Simulation summary

Task: estimate the MS-PBEl result for NbTa2MoB4 (niobium tantalum molybdenum boride) (space group Amm2).
Answer: mean atomic volume 11.0 Å^3/atom

Task: estimate the mBEEF result for LiYS2 (space group I41/amd) (+0.8% biaxial strain in the (001) plane).
Answer: mean atomic volume 20.8 Å^3/atom

Task: estimate the r2SCAN+SOC result for NaIr3B (sodium iridium boride) (space group P6/mmm).
Answer: mean atomic volume 14.1 Å^3/atom

Task: estimate the PET-MAD-S 1.6 (machine-learned potential) result for the Zr-Au-Cu-In compound ZrAuCuIn (space group F-43m).
Answer: mean atomic volume 18.0 Å^3/atom

Q: What does DFT (PBEsol) give for Y6AlSn (space group P4/mmm)?
A: The mean atomic volume is 26.5 Å^3/atom.

Q: What does rVV10 give for ScZrSnC (space group P63mc)?
A: The mean atomic volume is 18.5 Å^3/atom.

Task: estimate the DFT (LDA) result for NiAg7 (space group Fm-3m).
Answer: mean atomic volume 15.3 Å^3/atom

Q: What does hybrid DFT (HSE06) give for Ge2O (space group P-3m1)?
A: The mean atomic volume is 14.4 Å^3/atom.